First-principles data

Compound; Space group; System; Method; Result
intermetallic Lu2CoIn3; P63/mmc, no. 194; -; PBEsol; "lattice constant a 5.748 Å; lattice constant c 8.648 Å; density 10.11 g/cm³; mean distance to the nearest neighbour 2.852 Å; shortest distance from In to its first shell of neighbours 2.714 Å; longest distance from In to its first shell of neighbours 3.331 Å"
ordered Mg0.75Zn0.25O; C2/m, no. 12; -; PBE; shortest distance from Zn to another atom 2.158 Å
ordered GaSe0.75S0.25; P3m1, no. 156; +1% biaxial strain in the (0001) plane; PBE+D3(BJ); strain normal to the (0001) plane -0.651 %
NaSr2O6Cl; Fm-3m; -; PBEsol; electron effective mass 0.55 electron masses
SnSi3; P-4m2; on the lattice of GeSi3; PET-OMAD-S (machine-learned potential); elastic constant C44 26.03 GPa
VHI; P63/mmc, no. 194; at 2 GPa; LDA; "density of states within about 0.2 eV of the Fermi level 1.175 states/eV per atom; spin polarisation near the Fermi level 100 %; largest spin moment on one atom 2.525 μB"
vacancy-ordered double perovskite Rb2ZrCl6; Fm-3m, no. 225; -; BLYP; computed band gap 3.4 eV
ordered In0.75Ga0.25Te; I422, no. 97; +1.5% biaxial strain in the (001) plane; MS2; computed band gap 0.0 eV
magnesium cadmium zinc oxide Mg2CdZnO4; C2/m, no. 12; -; HSE06+D3(BJ)-ATM; computed band gap 2.4 eV
intermetallic NbW2Mo2; Fmmm, no. 69; -; PBE; longest distance from W to its first shell of neighbours 3.248 Å
RbNaH2O2; Pm, no. 6; +1% biaxial strain in the (001) plane; PBE; strain normal to the (001) plane -0.492 %
HfSSe; P3m1, no. 156; +0.5% biaxial strain in the (0001) plane; LDA; "energy relative to the unstrained cell 0.581 meV/atom; mean in-plane stress, positive in tension 0.834 GPa"